DFT results

NaSrAcCl6 in P42nm; r²SCAN+rVV10; mean Bader basin volume (Na): 9.4 Å³; mean Bader basin volume (Sr): 19.0 Å³; mean Bader basin volume (Ac): 24.9 Å³; mean Bader basin volume (Cl): 38.3 Å³
trigonal LaScPd2Ge2 in P-3m1; r2SCAN; mean Bader basin volume (La): 22.9 Å³; mean Bader basin volume (Sc): 10.6 Å³; mean Bader basin volume (Pd): 21.8 Å³; mean Bader basin volume (Ge): 21.2 Å³
tetragonal Cu2AuSnSe4 in I-42m; r2SCAN; mean Bader basin volume (Cu): 15.1 Å³; mean Bader basin volume (Au): 26.1 Å³; mean Bader basin volume (Sn): 22.1 Å³; mean Bader basin volume (Se): 27.8 Å³
trigonal WMoTeS3 in P3m1; r²SCAN+rVV10; mean Bader basin volume (W): 13.2 Å³; mean Bader basin volume (Mo): 13.8 Å³; mean Bader basin volume (Te): 26.5 Å³; mean Bader basin volume (S): 21.7 Å³
tetragonal Pd4PtZn5 in P4/mmm; r2SCAN; mean Bader basin volume (Pd): 16.6 Å³; mean Bader basin volume (Pt): 18.4 Å³; mean Bader basin volume (Zn): 11.0 Å³
Sc2Co5InB2 in P4/mbm; r2SCAN; mean Bader basin volume (Sc): 9.8 Å³; mean Bader basin volume (Co): 12.9 Å³; mean Bader basin volume (In): 16.8 Å³; mean Bader basin volume (B): 8.5 Å³
LiLaAmSbO6 in P-1; r2SCAN; mean Bader basin volume (Li): 3.1 Å³; mean Bader basin volume (La): 17.7 Å³; mean Bader basin volume (Am): 17.5 Å³; mean Bader basin volume (Sb): 8.6 Å³; mean Bader basin volume (O): 13.3 Å³
orthorhombic TlSO3F in Pnma; r2SCAN; mean Bader basin volume (Tl): 29.0 Å³; mean Bader basin volume (S): 3.8 Å³; mean Bader basin volume (O): 16.6 Å³; mean Bader basin volume (F): 14.7 Å³
Fe3Co3Si2 in R3m; r2SCAN; mean Bader basin volume (Fe): 10.1 Å³; mean Bader basin volume (Co): 11.0 Å³; mean Bader basin volume (Si): 11.7 Å³
monoclinic EuP5O14 in P2_1/c; r2SCAN; mean Bader basin volume (Eu): 14.8 Å³; mean Bader basin volume (P): 2.9 Å³; mean Bader basin volume (O): 15.9 Å³
AgTe2Cl in P21/c; r²SCAN+rVV10; mean Bader basin volume (Ag): 21.9 Å³; mean Bader basin volume (Te): 33.1 Å³; mean Bader basin volume (Cl): 28.6 Å³
Pd8Al2Sn in C2/m; r2SCAN; mean Bader basin volume (Pd): 17.3 Å³; mean Bader basin volume (Al): 6.0 Å³; mean Bader basin volume (Sn): 16.0 Å³
rhombohedral Y2PtSe in R-3m; r2SCAN; mean Bader basin volume (Y): 15.6 Å³; mean Bader basin volume (Pt): 34.0 Å³; mean Bader basin volume (Se): 32.9 Å³
Ba3Ge2Si in Pnma; r2SCAN; mean Bader basin volume (Ba): 32.2 Å³; mean Bader basin volume (Ge): 38.8 Å³; mean Bader basin volume (Si): 27.2 Å³
orthorhombic RbTl2Sn2Cl7 in Imm2; r²SCAN+rVV10; mean Bader basin volume (Rb): 30.9 Å³; mean Bader basin volume (Tl): 32.6 Å³; mean Bader basin volume (Sn): 22.8 Å³; mean Bader basin volume (Cl): 34.2 Å³
monoclinic BiAuO2 in P2_1/m; r2SCAN; mean Bader basin volume (Bi): 19.8 Å³; mean Bader basin volume (Au): 25.4 Å³; mean Bader basin volume (O): 12.5 Å³
Ba2PN3 in Cmce; r2SCAN; mean Bader basin volume (Ba): 23.9 Å³; mean Bader basin volume (P): 4.1 Å³; mean Bader basin volume (N): 16.2 Å³
SrCa8Ag2 in C2/m; r2SCAN; mean Bader basin volume (Sr): 35.3 Å³; mean Bader basin volume (Ca): 32.6 Å³; mean Bader basin volume (Ag): 64.2 Å³
tetragonal Y3CuAl2 in P4/mmm; r2SCAN; mean Bader basin volume (Y): 17.4 Å³; mean Bader basin volume (Cu): 24.6 Å³; mean Bader basin volume (Al): 29.6 Å³
monoclinic KCoIrCl6 in C2; r²SCAN+U+rVV10; mean Bader basin volume (K): 21.7 Å³; mean Bader basin volume (Co): 10.6 Å³; mean Bader basin volume (Ir): 14.8 Å³; mean Bader basin volume (Cl): 28.8 Å³
tetragonal Sc4RuAu3 in P4/mmm; r2SCAN; mean Bader basin volume (Sc): 10.7 Å³; mean Bader basin volume (Ru): 24.5 Å³; mean Bader basin volume (Au): 27.0 Å³
rhombohedral SnSb2Te4 in R-3m; r²SCAN+rVV10; mean Bader basin volume (Sn): 25.1 Å³; mean Bader basin volume (Sb): 26.1 Å³; mean Bader basin volume (Te): 37.6 Å³
tetragonal Ti2Ni2Zn in P4/mbm; r2SCAN; mean Bader basin volume (Ti): 10.1 Å³; mean Bader basin volume (Ni): 15.9 Å³; mean Bader basin volume (Zn): 16.0 Å³
monoclinic Sr2CaSbO6 in C2/m; r2SCAN; mean Bader basin volume (Sr): 17.2 Å³; mean Bader basin volume (Ca): 11.0 Å³; mean Bader basin volume (Sb): 8.6 Å³; mean Bader basin volume (O): 14.9 Å³
orthorhombic Zr3Rh5 in Cmcm; r2SCAN; mean Bader basin volume (Zr): 12.7 Å³; mean Bader basin volume (Rh): 18.7 Å³
monoclinic BaBiBS4 in P2_1/m; r2SCAN; mean Bader basin volume (Ba): 26.9 Å³; mean Bader basin volume (Bi): 21.4 Å³; mean Bader basin volume (B): 3.7 Å³; mean Bader basin volume (S): 27.7 Å³
orthorhombic MoRhPt2 in Pmm2; r2SCAN; mean Bader basin volume (Mo): 12.6 Å³; mean Bader basin volume (Rh): 14.3 Å³; mean Bader basin volume (Pt): 16.2 Å³
monoclinic La3Ni2In4 in C2/m; r2SCAN; mean Bader basin volume (La): 24.0 Å³; mean Bader basin volume (Ni): 21.8 Å³; mean Bader basin volume (In): 27.8 Å³
monoclinic AlAsSe4 in C2/c; r²SCAN+rVV10; mean Bader basin volume (Al): 6.2 Å³; mean Bader basin volume (As): 17.8 Å³; mean Bader basin volume (Se): 37.4 Å³
SrMg3 in Fm-3m; r2SCAN; mean Bader basin volume (Sr): 22.6 Å³; mean Bader basin volume (Mg): 30.2 Å³
hexagonal Cs6TiS4 in P6_3mc; r²SCAN+rVV10; mean Bader basin volume (Cs): 40.9 Å³; mean Bader basin volume (Ti): 11.6 Å³; mean Bader basin volume (S): 37.4 Å³
MgInGa in Amm2; r2SCAN; mean Bader basin volume (Mg): 7.4 Å³; mean Bader basin volume (In): 29.3 Å³; mean Bader basin volume (Ga): 26.3 Å³